r²SCAN predicts that the Ca-Pd-Bi compound CaPd7Bi2 in No. 139 has a volume of 19.3 Å³/atom.
r²SCAN gives the cesium potassium lead fluoride CsKPbF6 in No. 149 a mean electron mass of 1.60 m_e.